Calculated properties

Calculations on monoclinic Ge3 Hf3 Ni1 [C2/m] with r²SCAN yield a Hf 5d PDOS at EF (states/eV/Hf atom) of 0.67, a Ni 3d PDOS at EF (states/eV/Ni atom) of 0.48, a Ge 4s PDOS at EF (states/eV/Ge atom) of 0.008 and a Ge 4p PDOS at EF (states/eV/Ge atom) of 0.098.
With r²SCAN, we obtain for La3Si5 [Cmcm] a La 5d PDOS at EF (states/eV/La atom) of 0.62, a La 4f PDOS at EF (states/eV/La atom) of 0.17 and a Si 3p PDOS at EF (states/eV/Si atom) of 0.29.
Calculations on hexagonal Ge1 Ni2 Sc1 [P6₃/mmc] with r²SCAN yield a Sc 3d PDOS at EF (states/eV/Sc atom) of 0.58, a Ni 3d PDOS at EF (states/eV/Ni atom) of 0.34, a Ge 4s PDOS at EF (states/eV/Ge atom) of 0.017 and a Ge 4p PDOS at EF (states/eV/Ge atom) of 0.39.
With r²SCAN, we obtain for cubic Al1 Cr4 Mo1 [F4̄3m] a Mo 4d PDOS at EF (states/eV/Mo atom) of 0.35, a Cr 3d PDOS at EF (states/eV/Cr atom) of 0.65 and an Al 3p PDOS at EF (states/eV/Al atom) of 0.087.
Calculations on monoclinic Nb1 Se3 Ta1 [P2₁/m] with r²SCAN yield a Ta 5d PDOS at EF (states/eV/Ta atom) of 0.75, a Nb 4d PDOS at EF (states/eV/Nb atom) of 0.45 and a Se 4p PDOS at EF (states/eV/Se atom) of 0.11.
Calculations on Pd4PtBi2 [C2/m] with r²SCAN yield a Pd 4d PDOS at EF (states/eV/Pd atom) of 0.27, a Pt 5d PDOS at EF (states/eV/Pt atom) of 0.35, a Bi 6s PDOS at EF (states/eV/Bi atom) of 0.063 and a Bi 6p PDOS at EF (states/eV/Bi atom) of 0.41.
With r²SCAN, we obtain for MgNi5P [P4/mmm] a Ni 3d PDOS at EF (states/eV/Ni atom) of 0.73 and a P 3p PDOS at EF (states/eV/P atom) of 0.14.
With r²SCAN, we obtain for hexagonal Al1 Co3 Hf2 [P6₃/mmc] a Hf 5d PDOS at EF (states/eV/Hf atom) of 0.61, a Co 3d PDOS at EF (states/eV/Co atom) of 0.88 and an Al 3p PDOS at EF (states/eV/Al atom) of 0.47.
Calculations on monoclinic Ba6 Bi1 I3 S2 [C2/m] with r2SCAN+rVV10 yield a Ba 5d PDOS at EF (states/eV/Ba atom) of 0.69, a Bi 6s PDOS at EF (states/eV/Bi atom) of 0.001, a Bi 6p PDOS at EF (states/eV/Bi atom) of 0.062, a S 3p PDOS at EF (states/eV/S atom) of 0.023 and an I 5p PDOS at EF (states/eV/I atom) of 0.032.
Calculations on monoclinic Ga2 Ti4 Zn5 [P2/m] with r²SCAN yield a Ti 3d PDOS at EF (states/eV/Ti atom) of 0.97, a Zn 3d PDOS at EF (states/eV/Zn atom) of 0.013, a Ga 4s PDOS at EF (states/eV/Ga atom) of 0.020 and a Ga 4p PDOS at EF (states/eV/Ga atom) of 0.18.
With r²SCAN, we obtain for CuS2 [R-3m] a Cu 3d PDOS at EF (states/eV/Cu atom) of 0.34 and a S 3p PDOS at EF (states/eV/S atom) of 0.43.
Calculations on cubic Al10 Mn1 [Fd3̄m] with r²SCAN yield a Mn 3d PDOS at EF (states/eV/Mn atom) of 0.62 and an Al 3p PDOS at EF (states/eV/Al atom) of 0.17.
With r2SCAN+rVV10, we obtain for monoclinic Bi4 I1 [C2/m] a Bi 6s PDOS at EF (states/eV/Bi atom) of 0.031, a Bi 6p PDOS at EF (states/eV/Bi atom) of 0.27 and an I 5p PDOS at EF (states/eV/I atom) of 0.16.
With r²SCAN, we obtain for hexagonal Pt1 Rh2 Zn3 Zr3 [P6̄2m] a Zr 4d PDOS at EF (states/eV/Zr atom) of 1.17, a Rh 4d PDOS at EF (states/eV/Rh atom) of 0.37, a Pt 5d PDOS at EF (states/eV/Pt atom) of 0.18 and a Zn 3d PDOS at EF (states/eV/Zn atom) of 0.012.
Calculations on Ca2CuAu7 [P-4m2] with r²SCAN yield a Ca 3d PDOS at EF (states/eV/Ca atom) of 0.38, a Cu 3d PDOS at EF (states/eV/Cu atom) of 0.15 and an Au 5d PDOS at EF (states/eV/Au atom) of 0.094.
With r2SCAN+rVV10, we obtain for triclinic C₂₈H₁₄I₂N₄S₁₂ [P1̄] a C 2p PDOS at EF (states/eV/C atom) of 0.13, a H 1s PDOS at EF (states/eV/H atom) of 0.001, a N 2p PDOS at EF (states/eV/N atom) of 0.25, a S 3p PDOS at EF (states/eV/S atom) of 0.21 and an I 5p PDOS at EF (states/eV/I atom) of 0.030.